Compound & Symmetry & Method & Interband ε_2 at 3 eV & Interband ε_2 at 5 eV \\
\hline
tetragonal AlNi6Si & P4/mmm & r2SCAN & 8.7 & 7.9 \\